revPBE run on fcc Ti (001) surface, 6.1 Å film finished: electronic DOS in a window of about ±0.2 eV centered on the Fermi energy = 2.355 states/eV per atom
rev-vdW-DF2 run on Fe2PCl (P4mm), sheet, 2 layers (remark: doubtful) finished: electronic DOS in a window of about ±0.2 eV centered on the Fermi energy = 0.726 states/eV per atom
RPBE run on ZrTiCS (11-20) surface (R3m, no. 160), 6.7 Å film finished: electronic DOS in a window of about ±0.2 eV centered on the Fermi energy = 0.578 states/eV per atom
PBE+D3(BJ) run on In (Cmce), (001) surface, 12.6 Å film (remark: doubtful) finished: electronic DOS in a window of about ±0.2 eV centered on the Fermi energy = 0.372 states/eV per atom